DFT results

[PBEsol+SOC] Co₂WAl₂ (space group I4/mmm, #139): average DOS within approximately ±0.2 eV of the Fermi level = 1.425 states/eV per atom, largest local spin magnetic moment μ_spin = 0.734 Bohr magnetons, maximum absolute local orbital moment = 0.046 Bohr magnetons
[r2SCAN] Ta5Mn4Ni (space group P4/mmm), +1% biaxial strain in the (001) plane: average DOS within approximately ±0.2 eV of the Fermi level = 0.587 states/eV per atom, E_strained − E_unstrained = 3.364 meV per atom, average in-plane stress (tensile positive) = 3.964 GPa
[HSE06] Sc2HfIn (space group P4/mmm): average DOS within approximately ±0.2 eV of the Fermi level = 0.766 states/eV per atom, average v_F = 3.889 10⁵ m/s, Voigt–Reuss–Hill shear modulus = 46.80 GPa, VRH Young's modulus = 117.0 GPa, C11 = 146.6 GPa, C12 = 21.46 GPa
[HSE06] In2AlF6 (space group C2/m): average DOS within approximately ±0.2 eV of the Fermi level = 0.037 states/eV per atom
[SCAN] NbGeO₄ (space group Cmmm, #65), under biaxial strain of +1% in the (001) plane: average DOS within approximately ±0.2 eV of the Fermi level = 0.235 states/eV per atom
[r2SCAN+SOC] Ag4Au5Zn (space group P2/m), +1% uniaxial strain along [100]: average DOS within approximately ±0.2 eV of the Fermi level = 0.267 states/eV per atom
[MS-PBEl] Ta₂Se₃ (space group P2₁/m, #11): average DOS within approximately ±0.2 eV of the Fermi level = 0.418 states/eV per atom
[HSEsol] MnCrB₈ (space group P2/m, #10): average DOS within approximately ±0.2 eV of the Fermi level = 0.054 states/eV per atom, spin polarization near the Fermi level = 1.26 %, largest local spin magnetic moment μ_spin = 0.863 Bohr magnetons
[r2SCAN-L] A15 Nb3Sn (space group Pm-3n): average DOS within approximately ±0.2 eV of the Fermi level = 1.503 states/eV per atom
[HSE06] ScAlSi₂ (space group P-3m1, #164), at the lattice parameters of LaAlSi₂ (remark: doubtful): average DOS within approximately ±0.2 eV of the Fermi level = 0.219 states/eV per atom
[r2SCAN] γ-TiCu (space group P4/nmm, #129), +1.5% shear deformation between [110] and [001]: average DOS within approximately ±0.2 eV of the Fermi level = 0.580 states/eV per atom, average v_F = 3.848 10⁵ m/s, E_strained − E_unstrained = 0.842 meV per atom, τ = 1.304 GPa
[r2SCAN] MnFe₂PtPd₂ (space group C2/m, #12), at the lattice parameters of MnFe₂PtNi₂: average DOS within approximately ±0.2 eV of the Fermi level = 0.507 states/eV per atom, spin polarization near the Fermi level = -45.69 %, largest local spin magnetic moment μ_spin = 3.786 Bohr magnetons
[PBEsol] 1T-PdSe2 (space group P-3m1): average DOS within approximately ±0.2 eV of the Fermi level = 0.410 states/eV per atom, average v_F = 5.730 10⁵ m/s
[r2SCAN+rVV10] C15 CaPd₂: average DOS within approximately ±0.2 eV of the Fermi level = 0.512 states/eV per atom
[r2SCAN+rVV10] ordered Ta₁.₅Nb₀.₅WPt (space group Pmm2, #25): average DOS within approximately ±0.2 eV of the Fermi level = 0.734 states/eV per atom
[r2SCAN+D4] SbTeSe₃ (space group P2₁/m, #11), pressurized to 4.5 GPa: average DOS within approximately ±0.2 eV of the Fermi level = 0.148 states/eV per atom
[HSE06] CaPtSi3 (space group Cmmm): average DOS within approximately ±0.2 eV of the Fermi level = 0.243 states/eV per atom
[PBEsol] V2Sn (space group I4/mmm), +1.5% biaxial strain in the (001) plane: average DOS within approximately ±0.2 eV of the Fermi level = 0.689 states/eV per atom, average v_F = 3.166 10⁵ m/s, E_strained − E_unstrained = 5.725 meV per atom, average in-plane stress (tensile positive) = 3.955 GPa
[r2SCAN+SOC] HfGe₃ (space group Cmcm, #63): average DOS within approximately ±0.2 eV of the Fermi level = 0.269 states/eV per atom
[r2SCAN+SOC] Ti₄Nb₅ (space group P-3m1, #164): average DOS within approximately ±0.2 eV of the Fermi level = 1.800 states/eV per atom
[r2SCAN] PbSrCrSnO6 (space group F-43m), on the lattice of BaSrCrSnO6 (remark: doubtful: the average over energy may be far from the value at the Fermi level itself, and can even change the other way): average DOS within approximately ±0.2 eV of the Fermi level = 0.425 states/eV per atom
[PBEsol] Ba₂IrAuIn₄ (space group Amm2, #38): average DOS within approximately ±0.2 eV of the Fermi level = 0.528 states/eV per atom
[vdW-DF-cx] Ta₃Ti₂W₃ (space group Immm, #71), [001] axis strained uniaxially by +1.6%: average DOS within approximately ±0.2 eV of the Fermi level = 1.066 states/eV per atom
[PBEsol] LaCr₂Si₂ (space group I4/mmm, #139): average DOS within approximately ±0.2 eV of the Fermi level = 0.502 states/eV per atom, largest local spin magnetic moment μ_spin = 2.213 Bohr magnetons
[optB88-vdW] Zr3Se (space group Cmcm): average DOS within approximately ±0.2 eV of the Fermi level = 0.646 states/eV per atom
[PBEsol] ordered ZrPtGa₀.₅Al₀.₅ (space group P-6m2, #187): average DOS within approximately ±0.2 eV of the Fermi level = 0.537 states/eV per atom
[WC] Pt₅SnP (space group P4/mmm, #123): average DOS within approximately ±0.2 eV of the Fermi level = 0.364 states/eV per atom
[optPBE-vdW] MoZn (space group I4/mmm, #139), under biaxial strain of +1% in the (100) plane: average DOS within approximately ±0.2 eV of the Fermi level = 0.399 states/eV per atom
[SG4] AuCu (space group Pm-3m), -2.4% biaxial strain in the (001) plane: average DOS within approximately ±0.2 eV of the Fermi level = 0.305 states/eV per atom, average v_F = 10.54 10⁵ m/s, average in-plane stress (tensile positive) = 0.822 GPa
[PBEsol] iridium(IV) fluoride (space group Fdd2, #43), pressurized to 2.5 GPa: average DOS within approximately ±0.2 eV of the Fermi level = 0.647 states/eV per atom, spin polarization near the Fermi level = -94.35 %
[r2SCAN+D3(BJ)] B2 lead monosulfide: average DOS within approximately ±0.2 eV of the Fermi level = 0.246 states/eV per atom, average v_F = 4.250 10⁵ m/s
[HSE06] NbZr₂SiC₄ (space group P3m1, #156): average DOS within approximately ±0.2 eV of the Fermi level = 0.336 states/eV per atom